formula & symmetry & theory & result \\
\hline
Y$_{2}$RhIrGa & No. 44 & r2SCAN & volume-specific absorption cross-section σ$_{abs}$/V of a small sphere in H₂O (400–700 nm) 15 μm²/μm³; volume-specific absorption cross-section σ$_{abs}$/V of a small sphere in H₂O (700–1350 nm) 5.9 μm²/μm³ \\
BaAgCu$_{2}$F$_{8}$ & No. 82 & r2SCAN & μ$_{0M}$ 0.072 T; spin polarisation P(E$_{F}$) 100 % \\